DFT results

| compound | method | remark | high-frequency dielectric constant ε∞ | zero-frequency dielectric constant |
|---|---|---|---|---|
| (In2O3)0.471(HfO2)0.279(SiO2)0.25 glass | r2SCAN+rVV10 | a learned potential made the glass | 3.91 | 16.4 |
| (ZnO)0.63(SnO2)0.283(In2O3)0.087 glass | r2SCAN+rVV10 | a learned potential made the glass | 4.30 | 14.6 |
| ZrO2–TiO2–Bi2O3 glass (53.8 mol% ZrO2, 38.7 mol% TiO2, 7.5 mol% Bi2O3) | r2SCAN+rVV10 | a learned potential made the glass | 5.10 | 28.9 |
| amorphous As39S40Se21 | r2SCAN+rVV10 | a learned potential made the glass | 6.83 | 9.53 |
| Al2O3–SiO2 glass (77 mol% Al2O3, 23 mol% SiO2) | r2SCAN+rVV10 | a learned potential made the glass | 2.72 | 7.88 |
| Al0.75Hf0.25O1.349N0.184 glass | r2SCAN+rVV10 | a learned potential made the glass | 3.51 | 11.4 |
| Si0.66Ca0.34O1.087N0.382 glass | r2SCAN+rVV10 | a learned potential made the glass | 2.97 | 9.50 |
| As7Se93 glass | r2SCAN+rVV10 | a learned potential made the glass | 7.42 | 9.31 |
| amorphous Zr51Ti39Hf10 oxide | r2SCAN+rVV10 | a learned potential made the glass | 5.04 | 25.9 |
| (ZrO2)0.518(Ta2O5)0.205(HfO2)0.277 glass | r2SCAN+rVV10 | a learned potential made the glass | 4.51 | 21.2 |
| (HfO2)0.346(ZrO2)0.324(La2O3)0.117(TiO2)0.212 glass | r2SCAN+rVV10 | a learned potential made the glass | 4.57 | 24.7 |
| (SiO2)0.8(SrO)0.147(Al2O3)0.026(B2O3)0.026 glass | r2SCAN+rVV10 | a learned potential made the glass | 2.34 | 5.41 |